[r2SCAN] Mg4Hf4CuAg3Zn4 (space group P-43m): cell volume per atom = 17.4 Å^3/atom
[PBEsol] In2Ga3P2Sb3 (space group Cm): cell volume per atom = 27.0 Å^3/atom
[BEEF-vdW] WSe3 (space group Cmcm): cell volume per atom = 27.0 Å^3/atom
[r2SCAN] HfMo2Ga2 (space group P4/mbm): cell volume per atom = 16.2 Å^3/atom
[r2SCAN] beta-HfMo2O8: cell volume per atom = 12.8 Å^3/atom
[PBEsol] ScHOSe (space group P21/m): cell volume per atom = 14.0 Å^3/atom
[PET-OMat-S (machine-learned potential)] Mg2CuAl (space group P63/mmc): cell volume per atom = 17.5 Å^3/atom
[r2SCAN] SrCoSi (space group P4/nmm): cell volume per atom = 22.9 Å^3/atom
[PBEsol] W2Pt6Cu3Ag (space group I4mm): cell volume per atom = 14.3 Å^3/atom
[Stillinger-Weber (force field)] Cd2Zn4STe4Se (space group Cm): cell volume per atom = 27.6 Å^3/atom
[r2SCAN] MgLa2Al (space group Fm-3m): cell volume per atom = 29.3 Å^3/atom
[optPBE-vdW] Zr3TeSe2 (space group R32): cell volume per atom = 21.9 Å^3/atom
[PET-OMat-S (machine-learned potential)] NiCu3 (space group I4/mmm): cell volume per atom = 11.5 Å^3/atom
[r2SCAN] ScTi2Co3 (space group P4/mmm): cell volume per atom = 14.1 Å^3/atom
[EAM (force field)] Ag5Cu2 (space group R-3m): cell volume per atom = 15.9 Å^3/atom
[PBEsol] laurionite-type SrHOI: cell volume per atom = 21.4 Å^3/atom